{"formula": "monoclinic La2CaSe4", "sg": "P2/m", "xc": "r2SCAN+rVV10", "pressure coefficient of the band gap dE_g/dP [meV/GPa]": -62.4, "computed derivative of the band gap with respect to ln V [eV]": 2.49, "computed slope of the minimum direct gap vs. ln(V/V_0) [eV]": 2.68, "bulk modulus under hydrostatic loading [GPa]": 40.0}
{"formula": "monoclinic Fr2Te2Se3", "sg": "C2/m", "xc": "r2SCAN+rVV10", "DOS(E_F) (with SOC) [per eV per atom]": 0.07}
{"formula": "tetragonal Pd3ScCa2", "sg": "P4/mmm", "xc": "r²SCAN", "ε_1 at 633 nm": -8.9, "ε_2 at 633 nm": 7.3}
{"formula": "trigonal ZnCu6Y2", "sg": "P-3m1", "xc": "r²SCAN", "Y 4d orbital occupancy per atom": 2.4, "centre of gravity of the occupied Y 4d states with respect to the Fermi energy [eV]": -2.40, "Cu 3d orbital occupancy per atom": 9.7, "centre of gravity of the occupied Cu 3d states with respect to the Fermi energy [eV]": -3.12, "Zn 3d orbital occupancy per atom": 9.9, "centre of gravity of the occupied Zn 3d states with respect to the Fermi energy [eV]": -7.25}
{"formula": "orthorhombic Ir6WMg5", "sg": "Immm", "xc": "r²SCAN", "average interband contribution to Im(ε) in the 800–2500 nm range": 26}
{"formula": "monoclinic SmNa2SbS4", "sg": "P2/m", "xc": "r2SCAN shifted to the HSE06 gap", "refractive index n for 589 nm light polarised almost normal to the a–b plane": 2.70, "refractive index at 589 nm for light polarized along b": 3.06, "index of refraction at 589 nm along a principal axis tilted 5° from a": 3.10}
{"formula": "bcc indium", "xc": "r²SCAN", "C_abs/V of a small sphere in water (400–700 nm) [μm²/μm³]": 2.8, "C_abs/V of a small sphere in water (700–1350 nm) [μm²/μm³]": 0.91}
{"formula": "tetragonal Gd2Sr2Ge2O", "sg": "I4/mmm", "xc": "r²SCAN", "electric field gradient (EFG) V_zz at strontium nuclei [×10²¹ V/m²]": 0.53, "η of the EFG at Sr": 0.00, "Sr NQCC (absolute value) [MHz]": 3.89, "highest-frequency Sr NQR line [MHz]": 0.648, "electric field gradient (EFG) V_zz at gadolinium nuclei [×10²¹ V/m²]": -12.0, "η of the EFG at Gd": 0.28}